[r2SCAN+rVV10] Cs4HBrCl2 (P2/m): magnitude of the Br quadrupole coupling constant = 3.74 MHz, highest Br NQR frequency = 1.89 MHz
[r2SCAN] V2Pt9Ga (P4/mmm): distance between the nearest vanadium and platinum atoms = 2.70 Å, closest Pt–Pt contact distance = 2.74 Å, distance between the nearest platinum and gallium atoms = 2.75 Å
[r2SCAN+rVV10] CuCdCl4 (C2/c): mh* along b = 1.8 m0, mh* (∥ c) = 8.7 m0, hole effective mass along a* = 30 m0
[r2SCAN] CrTiVS4 (Cm): largest sphere-integrated spin magnetic moment = 2.61 μB
[HSE06] Sr2GdOsO6 (C2/m): calculated smallest direct gap = 2.35 eV
[r2SCAN] Ca2YAu (P4mm): unscreened Drude ħω_p = 3.26 eV, smallest principal Drude plasma energy ħω_p = 3.05 eV, lowest plasmon energy ħω_pl = 10.46 eV, −Re(ε)/Im(ε) at a wavelength of 633 nm = 1.2, solar absorptance of an opaque sample = 36 %, light transmittance τv of a 10 nm layer = 51 %
[r2SCAN] CsNaPbO3 (Cmcm): formation enthalpy = -1.39 eV per atom
[r2SCAN] Sc4MgCu2Ag (R-3m): density of electronic states at εF = 0.81 per eV per atom
[r2SCAN+rVV10] La4Sb2TeS (Imma): width of the hyperbolic region = 0.00 eV, mean imaginary part of the interband dielectric function from 800 to 2500 nm = 3.3
[r2SCAN+rVV10] C12H12O4 (C2/m): mass per unit volume = 1.52 g cm⁻³
[r2SCAN+U+rVV10] KPbMnBr5 (C2/c): electric field gradient (EFG) Vzz at manganese nuclei = 1.37 ×10²¹ V/m², EFG asymmetry (Mn) = 0.94, magnitude of the Mn quadrupole coupling constant = 11.0 MHz, highest Mn NQR frequency = 2.93 MHz
[r2SCAN] MoCr2Rh5 (I4/mmm): ρλ along the worst axis = 7.10 ×10⁻¹⁶ Ω m²